{"formula": "hexagonal ZnO (P63mc) in which Sc substitutes for 1.39% of the Zn (dopant concentration 5.9×10²⁰ cm⁻³)", "case": "non-SOC calculation, ordered array of neutral impurities, host at its undoped r2SCAN lattice constants", "xc": "r2SCAN meta-GGA", "remark": "not checked against measurements", "doping-induced valence band edge shift (aligned at the host cores) [eV]": -0.022, "spectral weight retained by the valence band edge [%]": 96, "percentage contribution of scandium to the valence band maximum (VBM) [%]": 0.1, "host-core-aligned shift of the conduction band minimum (CBM) with doping [eV]": 0.007, "conduction-band-edge spectral weight after doping [%]": 99, "atom-projected weight of Sc at the conduction band edge E_C [%]": 0.6}